rev-vdW-DF2 gives the band of the Zr-O stretch of OH bonded to Zr (the higher in wavenumber of 2 such; one mode per cell) at the reacting site before the step Zr-O-H* + Hf(NMe2)4 → Zr-O-Hf(NMe2)3* + HNMe2 (earlier: ZrCl4 binds at O-H and loses Cl as HCl, then H2O replaces the grafted group's Cl with OH, releasing HCl (three times)) on α-cristobalite SiO2(101) with 4.9 single silanols per nm² (1.6 nm² cell) (remark: such values missed their lab check in r2SCAN+rVV10; less sure, as it couples to atoms that were held) a band position (harmonic approximation) of 689 cm-1.